Calculated properties

- Al2Ge2O7 in C2/c, No. 15, carriers: electrons: HSE06 least vertical distance from the electrons' band to the next, near its edge, in HSE06, up to 5 eV 1.97 eV